Q: What does DFT (r2SCAN) give for an O atom (bonded to 2 In and 2 Zn; 3.54 Å from the defect) at an O vacancy holding two H (charge +2; as one H on metal and a hydroxyl; the missing O was bonded to 2 In, 1 Ga and 1 Zn; nearest metals In at 2.2 Å, Zn at 2.2 Å, In at 2.3 Å, Ga at 2.3 Å and In at 3.4 Å) in amorphous multicomponent oxide with In, Ga and Zn cations in a mole ratio of 5:1:3 (remark: not checked against measurements; a learned potential made the glass; without the cell's charged background, about 0.2 eV higher per unit of positive charge; with the core hole its sign may differ)?
A: The initial-state O 1s core-level shift (CLS) from the mean O binding energy in the defect-free film is -0.01 eV and the O 1s binding energy shift in the initial-state approximation, relative to the same atom without the defect is 0.06 eV.

Q: What does DFT (r2SCAN) give for an O atom (bonded to 1 In, 1 Ga and 1 Zn; 3.60 Å from the defect) at an O vacancy (charge 0; the missing O was bonded to 1 In and 2 Ga; nearest metals Ga at 1.7 Å, Ga at 1.8 Å, In at 2.6 Å, In at 3.2 Å and Zn at 3.5 Å) in amorphous multicomponent oxide with In, Ga and Zn cations in a mole ratio of 2:3:1 (remark: not checked against measurements; a learned potential made the glass; with the core hole its sign may differ)?
A: The initial-state O 1s core-level shift (CLS) from the mean O binding energy in the defect-free film is -0.77 eV and the O 1s binding energy shift in the initial-state approximation, relative to the same atom without the defect is 0.02 eV.

Q: What does DFT (r2SCAN) give for an O atom (neighbours Ga at 1.93 Å (which has 3 O), Zn at 1.94 Å (4 O), Zn at 1.99 Å (4 O), Zn at 2.04 Å (3 O); 2.41 Å from the defect) at an O vacancy holding two H (charge 0; as two H on metals; the missing O was bonded to 1 Ga and 3 Zn; nearest metals Ga at 1.7 Å, Zn at 2.2 Å, Zn at 2.4 Å, Zn at 2.5 Å and Zn at 3.3 Å) in amorphous Ga-Zn oxide (Ga:Zn = 1:2) (remark: not checked against measurements; a learned potential made the glass; includes a lasting rearrangement of the glass; with the core hole its sign may differ)?
A: The initial-state O 1s core-level shift (CLS) from the mean O binding energy in the defect-free film is 0.34 eV and the O 1s binding energy shift in the initial-state approximation, relative to the same atom without the defect is 0.55 eV.

Task: estimate the DFT (r2SCAN) result for an O atom (bonded to 1 In, 1 Ga and 1 Zn; 2.85 Å from the defect) at an O vacancy (charge 0; the missing O was bonded to 1 In and 2 Ga; nearest metals Ga at 1.5 Å, Ga at 1.6 Å, In at 2.3 Å, Zn at 2.9 Å and Zn at 2.9 Å) in amorphous multicomponent oxide with In, Ga and Zn cations in a mole ratio of 1:2:1 (remark: not checked against measurements; a learned potential made the glass; with the core hole its sign may differ).
Answer: initial-state O 1s core-level shift (CLS) from the mean O binding energy in the defect-free film -0.39 eV and O 1s binding energy shift in the initial-state approximation, relative to the same atom without the defect -0.08 eV

Task: estimate the DFT (r2SCAN) result for an O atom (bonded to 2 In and 1 Ga; 2.51 Å from the defect) at an O vacancy (charge 0; the missing O was bonded to 1 In and 2 Ga; nearest metals Ga at 1.5 Å, Ga at 1.7 Å, In at 2.3 Å, In at 3.5 Å and In at 3.6 Å) in amorphous In-Ga-O with In:Ga = 1:1 (remark: not checked against measurements; a learned potential made the glass; with the core hole its sign may differ).
Answer: initial-state O 1s core-level shift (CLS) from the mean O binding energy in the defect-free film -0.37 eV and O 1s binding energy shift in the initial-state approximation, relative to the same atom without the defect 0.16 eV

Q: What does DFT (r2SCAN) give for an O atom (bonded to 2 Ga and 1 Zn; 2.93 Å from the defect) at interstitial H (charge +1; as a hydroxyl; nearest metals Ga at 2.4 Å, Zn at 2.5 Å, Ga at 2.5 Å, Ga at 2.6 Å and Zn at 3.3 Å) in amorphous Ga-Zn-O with Ga:Zn = 2:1 (remark: not checked against measurements; a learned potential made the glass; without the cell's charged background, about 0.2 eV higher per unit of positive charge; with the core hole its sign may differ)?
A: The initial-state O 1s core-level shift (CLS) from the mean O binding energy in the defect-free film is 0.44 eV and the O 1s binding energy shift in the initial-state approximation, relative to the same atom without the defect is 0.34 eV.

Task: estimate the DFT (r2SCAN) result for an O atom (bonded to 4 In; 3.69 Å from the defect) at an O vacancy (charge +2; the missing O was bonded to 4 In; nearest metals In at 2.2 Å, In at 2.6 Å, In at 2.7 Å, In at 3.1 Å and In at 3.6 Å) in amorphous multicomponent oxide with In, Ga and Zn cations in a mole ratio of 3:1:1 (remark: not checked against measurements; a learned potential made the glass; without the cell's charged background, about 0.2 eV higher per unit of positive charge; with the core hole its sign may differ).
Answer: initial-state O 1s core-level shift (CLS) from the mean O binding energy in the defect-free film -0.02 eV and O 1s binding energy shift in the initial-state approximation, relative to the same atom without the defect -0.44 eV

Q: What does DFT (r2SCAN) give for an O atom (bonded to 4 Zn; 3.75 Å from the defect) at an O vacancy (charge 0; the missing O was bonded to 3 Ga; nearest metals Ga at 1.5 Å, Ga at 1.9 Å, Ga at 2.1 Å, Zn at 3.2 Å and Zn at 3.6 Å) in amorphous Ga-Zn-O with Ga:Zn = 1:1 (remark: not checked against measurements; a learned potential made the glass; includes a lasting rearrangement of the glass; with the core hole its sign may differ)?
A: The initial-state O 1s core-level shift (CLS) from the mean O binding energy in the defect-free film is -0.17 eV and the O 1s binding energy shift in the initial-state approximation, relative to the same atom without the defect is -0.03 eV.

Q: What does DFT (r2SCAN) give for an O atom (bonded to 1 In and 2 Ga; 2.75 Å from the defect) at an O vacancy holding two H (charge 0; as two H on metals; the missing O was bonded to 3 Ga and 1 Zn; nearest metals Ga at 1.7 Å, Ga at 2.0 Å, Ga at 2.4 Å, Zn at 2.7 Å and Ga at 3.5 Å) in amorphous multicomponent oxide with In, Ga and Zn cations in a mole ratio of 1:4:1 (remark: not checked against measurements; a learned potential made the glass; with the core hole its sign may differ)?
A: The initial-state O 1s core-level shift (CLS) from the mean O binding energy in the defect-free film is -0.18 eV and the O 1s binding energy shift in the initial-state approximation, relative to the same atom without the defect is -0.02 eV.

Q: What does DFT (r2SCAN) give for an O atom (bonded to 2 Ga and 1 Zn; to 2 Ga and 2 Zn without the defect; 3.75 Å from the defect) at an O vacancy (charge +2; the missing O was bonded to 1 Ga and 3 Zn; nearest metals Zn at 2.2 Å, Ga at 2.3 Å, Zn at 2.5 Å, Zn at 2.6 Å and Ga at 3.1 Å) in amorphous In-Ga-Zn oxide (In:Ga:Zn = 1:3:6) (remark: not checked against measurements; a learned potential made the glass; includes a lasting rearrangement of the glass; without the cell's charged background, about 0.2 eV higher per unit of positive charge; with the core hole its sign may differ)?
A: The initial-state O 1s core-level shift (CLS) from the mean O binding energy in the defect-free film is 0.38 eV and the O 1s binding energy shift in the initial-state approximation, relative to the same atom without the defect is -0.11 eV.

Task: estimate the DFT (r2SCAN) result for an O atom (bonded to 4 Zn; 2.66 Å from the defect) at interstitial H (charge -1; as H on metal; nearest metals In at 1.8 Å, In at 2.1 Å, Zn at 2.2 Å, Zn at 2.4 Å and Zn at 3.2 Å) in amorphous multicomponent oxide with In, Ga and Zn cations in a mole ratio of 1:1:4 (remark: not checked against measurements; a learned potential made the glass; usually not the lowest form at this charge; without the cell's charged background, about 0.2 eV higher per unit of positive charge; with the core hole its sign may differ).
Answer: initial-state O 1s core-level shift (CLS) from the mean O binding energy in the defect-free film 0.07 eV and O 1s binding energy shift in the initial-state approximation, relative to the same atom without the defect -0.12 eV

Task: estimate the DFT (r2SCAN) result for an O atom (bonded to 3 In and 1 Zn; 2.92 Å from the defect) at interstitial H (charge +1; as a hydroxyl; nearest metals In at 2.4 Å, In at 2.6 Å, Ga at 3.0 Å, In at 3.1 Å and In at 3.3 Å) in amorphous multicomponent oxide with In, Ga and Zn cations in a mole ratio of 3:2:1 (remark: not checked against measurements; a learned potential made the glass; without the cell's charged background, about 0.2 eV higher per unit of positive charge; with the core hole its sign may differ).
Answer: initial-state O 1s core-level shift (CLS) from the mean O binding energy in the defect-free film 0.29 eV and O 1s binding energy shift in the initial-state approximation, relative to the same atom without the defect 0.04 eV

Q: What does DFT (r2SCAN) give for an O atom (bonded to 2 In and 2 Ga; to 3 In and 1 Ga without the defect; 2.17 Å from the defect) at an O vacancy (charge +2; the missing O was bonded to 2 In and 2 Ga; nearest metals Ga at 2.3 Å, In at 2.3 Å, Ga at 2.4 Å, In at 2.6 Å and Ga at 3.4 Å) in amorphous In-Ga oxide (In:Ga = 3:1) (remark: not checked against measurements; a learned potential made the glass; includes a lasting rearrangement of the glass; without the cell's charged background, about 0.2 eV higher per unit of positive charge; with the core hole its sign may differ)?
A: The initial-state O 1s core-level shift (CLS) from the mean O binding energy in the defect-free film is 0.83 eV and the O 1s binding energy shift in the initial-state approximation, relative to the same atom without the defect is 0.86 eV.

Task: estimate the DFT (r2SCAN) result for an O atom (neighbours Ga at 1.85 Å (which has 4 O), Zn at 2.06 Å (3 O), In at 2.12 Å (5 O), Zn at 2.16 Å (4 O); 2.47 Å from the defect) at an O vacancy (charge 0; the missing O was bonded to 1 Ga and 2 Zn; nearest metals Ga at 1.4 Å, Zn at 1.5 Å, Zn at 2.1 Å, Zn at 3.1 Å and In at 3.5 Å) in amorphous In-Ga-Zn oxide (In:Ga:Zn = 2:1:3) (remark: not checked against measurements; a learned potential made the glass; with the core hole its sign may differ).
Answer: initial-state O 1s core-level shift (CLS) from the mean O binding energy in the defect-free film 0.25 eV and O 1s binding energy shift in the initial-state approximation, relative to the same atom without the defect 0.62 eV

Task: estimate the DFT (r2SCAN) result for an O atom (bonded to 1 In, 1 Ga and 2 Zn; 2.83 Å from the defect) at an O vacancy holding one H (charge +1; as H on metal; the missing O was bonded to 3 In and 1 Zn; nearest metals In at 2.0 Å, Zn at 2.0 Å, In at 2.3 Å, In at 2.4 Å and Ga at 3.2 Å) in amorphous multicomponent oxide with In, Ga and Zn cations in a mole ratio of 2:1:1 (remark: not checked against measurements; a learned potential made the glass; without the cell's charged background, about 0.2 eV higher per unit of positive charge; with the core hole its sign may differ).
Answer: initial-state O 1s core-level shift (CLS) from the mean O binding energy in the defect-free film 0.34 eV and O 1s binding energy shift in the initial-state approximation, relative to the same atom without the defect 0.18 eV

Q: What does DFT (r2SCAN) give for an O atom (bonded to 3 In and 1 Zn; 3.99 Å from the defect) at an O vacancy holding one H (charge -1; as H on metal; the missing O was bonded to 4 In; nearest metals In at 1.7 Å, In at 2.4 Å, In at 2.4 Å, In at 2.8 Å and Zn at 3.4 Å) in amorphous In-Zn-O with In:Zn = 5:1 (remark: not checked against measurements; a learned potential made the glass; metals trap two of the electrons, and in HSE06 such forms are almost never as stable as charge +1; without the cell's charged background, about 0.2 eV higher per unit of positive charge; with the core hole its sign may differ)?
A: The initial-state O 1s core-level shift (CLS) from the mean O binding energy in the defect-free film is -0.15 eV and the O 1s binding energy shift in the initial-state approximation, relative to the same atom without the defect is -0.09 eV.

Task: estimate the DFT (r2SCAN) result for an O atom (bonded to 2 Ga and 1 Zn; 2.82 Å from the defect) at an O vacancy holding one H (charge +1; as H on metal; the missing O was bonded to 1 Ga and 3 Zn; nearest metals Ga at 1.8 Å, Zn at 2.1 Å, Zn at 2.6 Å, Zn at 2.8 Å and Ga at 3.2 Å) in amorphous Ga-Zn-O with Ga:Zn = 1:5 (remark: not checked against measurements; a learned potential made the glass; without the cell's charged background, about 0.2 eV higher per unit of positive charge; with the core hole its sign may differ).
Answer: initial-state O 1s core-level shift (CLS) from the mean O binding energy in the defect-free film 0.68 eV and O 1s binding energy shift in the initial-state approximation, relative to the same atom without the defect 0.05 eV

Q: What does DFT (r2SCAN) give for an O atom (bonded to 4 In; 2.91 Å from the defect) at an O vacancy holding two H (charge +2; as one H on metal and a hydroxyl; the missing O was bonded to 3 In; nearest metals In at 2.2 Å, In at 2.3 Å, In at 2.4 Å, In at 3.2 Å and In at 3.2 Å) in non-crystalline In2O3 (remark: not checked against measurements; a learned potential made the glass; without the cell's charged background, about 0.2 eV higher per unit of positive charge; with the core hole its sign may differ)?
A: The initial-state O 1s core-level shift (CLS) from the mean O binding energy in the defect-free film is 0.41 eV and the O 1s binding energy shift in the initial-state approximation, relative to the same atom without the defect is 0.14 eV.

Task: estimate the DFT (r2SCAN) result for an O atom (bonded to 1 In and 2 Zn; 3.81 Å from the defect) at an O vacancy (charge +2; the missing O was bonded to 2 In and 2 Zn; nearest metals In at 2.2 Å, Zn at 2.2 Å, In at 2.3 Å, Zn at 2.8 Å and Zn at 3.4 Å) in amorphous In-Zn oxide (In:Zn = 1:2) (remark: not checked against measurements; a learned potential made the glass; without the cell's charged background, about 0.2 eV higher per unit of positive charge; with the core hole its sign may differ).
Answer: initial-state O 1s core-level shift (CLS) from the mean O binding energy in the defect-free film -0.24 eV and O 1s binding energy shift in the initial-state approximation, relative to the same atom without the defect 0.07 eV

Q: What does DFT (r2SCAN) give for an O atom (bonded to 2 In and 1 Ga; 2.56 Å from the defect) at an O vacancy with one H 4.4 Å away (charge +1; as H on metal; the missing O was bonded to 1 In and 2 Ga; the metals nearest to the vacant site are Ga at 2.1 Å, Ga at 2.5 Å, In at 2.7 Å, In at 3.1 Å and Ga at 3.2 Å) in amorphous In-Ga oxide (In:Ga = 2:1) (remark: not checked against measurements; a learned potential made the glass; without the cell's charged background, about 0.2 eV higher per unit of positive charge; with the core hole its sign may differ)?
A: The initial-state O 1s core-level shift (CLS) from the mean O binding energy in the defect-free film is -0.07 eV and the O 1s binding energy shift in the initial-state approximation, relative to the same atom without the defect is -0.08 eV.

Task: estimate the DFT (r2SCAN) result for an O atom (bonded to 2 In and 2 Ga; to 2 In and 1 Ga without the defect; 3.41 Å from the defect) at an O vacancy with one H 4.4 Å away (charge +1; as H on metal; the missing O was bonded to 2 Ga and 1 Zn; the metals nearest to the vacant site are Ga at 1.8 Å, Ga at 2.0 Å, Zn at 2.7 Å, Zn at 2.9 Å and Zn at 3.2 Å) in amorphous InGaZnO4 cooled from the melt at 3 K/ps (remark: not checked against measurements; a learned potential made the glass; without the cell's charged background, about 0.2 eV higher per unit of positive charge; with the core hole its sign may differ).
Answer: initial-state O 1s core-level shift (CLS) from the mean O binding energy in the defect-free film 0.48 eV and O 1s binding energy shift in the initial-state approximation, relative to the same atom without the defect 0.42 eV

Q: What does DFT (r2SCAN) give for an O atom (bonded to 4 In; 3.55 Å from the defect) at two interstitial H from a split H2 (charge 0; as one H on metal and a hydroxyl; the metals nearest to either H are In at 1.9 Å, In at 2.0 Å, In at 2.5 Å, In at 2.6 Å and In at 2.7 Å) in amorphous multicomponent oxide with In, Ga and Zn cations in a mole ratio of 10:1:1 (remark: not checked against measurements; a learned potential made the glass; with the core hole its sign may differ)?
A: The initial-state O 1s core-level shift (CLS) from the mean O binding energy in the defect-free film is 0.02 eV and the O 1s binding energy shift in the initial-state approximation, relative to the same atom without the defect is 0.21 eV.

Q: What does DFT (r2SCAN) give for an O atom (bonded to 3 Ga; 2.99 Å from the defect) at an O vacancy holding one H (charge +1; as H on metal; the missing O was bonded to 3 Ga; nearest metals Ga at 1.9 Å, Ga at 2.3 Å, Ga at 2.7 Å, Ga at 2.9 Å and Ga at 2.9 Å) in amorphous In-Ga-O with In:Ga = 1:2 (remark: not checked against measurements; a learned potential made the glass; without the cell's charged background, about 0.2 eV higher per unit of positive charge; with the core hole its sign may differ)?
A: The initial-state O 1s core-level shift (CLS) from the mean O binding energy in the defect-free film is 0.32 eV and the O 1s binding energy shift in the initial-state approximation, relative to the same atom without the defect is 0.13 eV.

Task: estimate the DFT (r2SCAN) result for an O atom (bonded to 1 In and 2 Ga; 3.49 Å from the defect) at interstitial H (charge +1; as a hydroxyl; nearest metals Ga at 2.4 Å, Ga at 2.5 Å, Ga at 2.7 Å, Ga at 2.7 Å and In at 3.5 Å) in amorphous In-Ga oxide (In:Ga = 1:5) (remark: not checked against measurements; a learned potential made the glass; includes a lasting rearrangement of the glass; without the cell's charged background, about 0.2 eV higher per unit of positive charge; with the core hole its sign may differ).
Answer: initial-state O 1s core-level shift (CLS) from the mean O binding energy in the defect-free film -0.42 eV and O 1s binding energy shift in the initial-state approximation, relative to the same atom without the defect -0.04 eV